We ran r²SCAN+rVV10 on La₆GeSi₂Br₃ in C2/m and found that its interband ε2 (0.5 eV) is 3.4, its interband ε2 (0.75 eV) is 6.5, its interband ε2 (1 eV) is 4.8, its interband ε2 (1.25 eV) is 5.1, its interband ε2 (1.5 eV) is 6.2 and its interband ε2 (2 eV) is 6.7.

When Zn₄AgPt₁₅ in P4/mmm is calculated with r2SCAN meta-GGA, the interband ε2 (0.5 eV) is 105, the interband ε2 (0.75 eV) is 55, the interband ε2 (1 eV) is 50, the interband ε2 (1.25 eV) is 39, the interband ε2 (1.5 eV) is 30 and the interband ε2 (2 eV) is 23.

We ran r2SCAN meta-GGA on NH₄AgBr₃ in P4̄m2 and found that its interband ε2 (0.5 eV) is 12, its interband ε2 (0.75 eV) is 5.9, its interband ε2 (1 eV) is 3.8, its interband ε2 (1.25 eV) is 3.6, its interband ε2 (1.5 eV) is 2.0 and its interband ε2 (2 eV) is 1.4.

We ran r2SCAN meta-GGA on InMg₁₄Sc in P4/mmm and found that its interband ε2 (3 eV) is 4.4 and its interband ε2 (5 eV) is 1.0.

We ran r2SCAN meta-GGA on Pd8In2S in Immm and found that its interband ε2 (3 eV) is 11 and its interband ε2 (5 eV) is 5.7.

When Y₆P₅Br in C2/m is calculated with r2SCAN meta-GGA, the interband ε2 (3 eV) is 8.0 and the interband ε2 (5 eV) is 8.4.

When Zn₃NiZr₂ in P6₃/mmc is calculated with r2SCAN meta-GGA, the interband ε2 (3 eV) is 11 and the interband ε2 (5 eV) is 6.7.

When GaNi₂As in P2₁/c is calculated with r2SCAN meta-GGA, the interband ε2 (0.5 eV) is 62, the interband ε2 (0.75 eV) is 38, the interband ε2 (1 eV) is 28, the interband ε2 (1.25 eV) is 29, the interband ε2 (1.5 eV) is 27 and the interband ε2 (2 eV) is 21.

When Al₆PtDy₂Si₄ in R3̄m is calculated with r2SCAN meta-GGA, the interband ε2 (3 eV) is 17 and the interband ε2 (5 eV) is 12.

We ran r2SCAN meta-GGA on Sn₃Pd₄MgLa₂ in P4̄m2 and found that its interband ε2 (3 eV) is 9.0 and its interband ε2 (5 eV) is 6.6.

When TaIrSi in P21/m is calculated with r2SCAN meta-GGA, the interband ε2 (3 eV) is 19 and the interband ε2 (5 eV) is 11.

We ran r2SCAN meta-GGA on AgPd₂As in P4/mmm and found that its interband ε2 (3 eV) is 11 and its interband ε2 (5 eV) is 7.5.

When Sn₅Bi₂S₈ in P3̄m1 is calculated with r²SCAN+rVV10, the interband ε2 (3 eV) is 24 and the interband ε2 (5 eV) is 6.8.

We ran r2SCAN meta-GGA on LaAu2Al in Pnma and found that its interband ε2 (0.5 eV) is 54, its interband ε2 (0.75 eV) is 47, its interband ε2 (1 eV) is 41, its interband ε2 (1.25 eV) is 41, its interband ε2 (1.5 eV) is 32 and its interband ε2 (2 eV) is 19.

We ran r2SCAN meta-GGA on Pt₈Ca₃As in R3m and found that its interband ε2 (0.5 eV) is 98, its interband ε2 (0.75 eV) is 63, its interband ε2 (1 eV) is 41, its interband ε2 (1.25 eV) is 24, its interband ε2 (1.5 eV) is 21 and its interband ε2 (2 eV) is 20.

We ran r²SCAN+rVV10 on CsH2Te in Cmcm and found that its interband ε2 (0.5 eV) is 0.00, its interband ε2 (0.75 eV) is 0.00, its interband ε2 (1 eV) is 0.00, its interband ε2 (1.25 eV) is 0.00, its interband ε2 (1.5 eV) is 0.00 and its interband ε2 (2 eV) is 0.25.

When SnAl₄In₃Ba₂ in P4̄m2 is calculated with r2SCAN meta-GGA, the interband ε2 (3 eV) is 15 and the interband ε2 (5 eV) is 4.2.

When Y2Pt3CuSn4 in P-4m2 is calculated with r2SCAN meta-GGA, the interband ε2 (0.5 eV) is 38, the interband ε2 (0.75 eV) is 29, the interband ε2 (1 eV) is 22, the interband ε2 (1.25 eV) is 17, the interband ε2 (1.5 eV) is 15 and the interband ε2 (2 eV) is 14.

We ran r2SCAN meta-GGA on AgRuLa₄ in F4̄3m and found that its interband ε2 (3 eV) is 14 and its interband ε2 (5 eV) is 5.8.

When Pt₄Pd₄Te in I4/mmm is calculated with r2SCAN meta-GGA, the interband ε2 (0.5 eV) is 121, the interband ε2 (0.75 eV) is 104, the interband ε2 (1 eV) is 73, the interband ε2 (1.25 eV) is 54, the interband ε2 (1.5 eV) is 41 and the interband ε2 (2 eV) is 24.

We ran r2SCAN meta-GGA on Y2In3Sn3 in Pmmm and found that its interband ε2 (3 eV) is 12 and its interband ε2 (5 eV) is 6.5.

We ran r2SCAN meta-GGA on RhPdIn2 in P4/mmm and found that its interband ε2 (3 eV) is 9.2 and its interband ε2 (5 eV) is 8.8.

When RuMgSc₂ in P4/mmm is calculated with r2SCAN meta-GGA, the interband ε2 (3 eV) is 12 and the interband ε2 (5 eV) is 7.8.

We ran r2SCAN meta-GGA on Ag₂Mg₄Ca in P4₂/mnm and found that its interband ε2 (0.5 eV) is 79, its interband ε2 (0.75 eV) is 47, its interband ε2 (1 eV) is 41, its interband ε2 (1.25 eV) is 27, its interband ε2 (1.5 eV) is 22 and its interband ε2 (2 eV) is 13.

We ran r2SCAN meta-GGA on GaAlO2 in R-3m and found that its interband ε2 (3 eV) is 5.2 and its interband ε2 (5 eV) is 1.5.

When Fe₅B₂P in I4/mcm is calculated with r2SCAN meta-GGA, the interband ε2 (0.5 eV) is 79, the interband ε2 (0.75 eV) is 54, the interband ε2 (1 eV) is 41, the interband ε2 (1.25 eV) is 27, the interband ε2 (1.5 eV) is 23 and the interband ε2 (2 eV) is 17.

When Au₄Cu₃Pd in P4/mmm is calculated with r2SCAN meta-GGA, the interband ε2 (0.5 eV) is 73, the interband ε2 (0.75 eV) is 26, the interband ε2 (1 eV) is 15, the interband ε2 (1.25 eV) is 14, the interband ε2 (1.5 eV) is 11 and the interband ε2 (2 eV) is 10.

When YIn2SnSe4 in P2/m is calculated with r²SCAN+rVV10, the interband ε2 (0.5 eV) is 14, the interband ε2 (0.75 eV) is 13, the interband ε2 (1 eV) is 9.2, the interband ε2 (1.25 eV) is 4.6, the interband ε2 (1.5 eV) is 3.9 and the interband ε2 (2 eV) is 7.9.

We ran r2SCAN meta-GGA on TaTi₂HfN₄ in P2/m and found that its interband ε2 (3 eV) is 2.3 and its interband ε2 (5 eV) is 4.4.

When Pd₄La₂GeAs₃ in P4̄m2 is calculated with r2SCAN meta-GGA, the interband ε2 (0.5 eV) is 54, the interband ε2 (0.75 eV) is 40, the interband ε2 (1 eV) is 30, the interband ε2 (1.25 eV) is 18, the interband ε2 (1.5 eV) is 14 and the interband ε2 (2 eV) is 14.

When In₆Pd₆Ca in Immm is calculated with r2SCAN meta-GGA, the interband ε2 (3 eV) is 10 and the interband ε2 (5 eV) is 5.6.

When Nb2VGa2 in P4/mbm is calculated with r2SCAN meta-GGA, the interband ε2 (0.5 eV) is 58, the interband ε2 (0.75 eV) is 42, the interband ε2 (1 eV) is 32, the interband ε2 (1.25 eV) is 27, the interband ε2 (1.5 eV) is 25 and the interband ε2 (2 eV) is 20.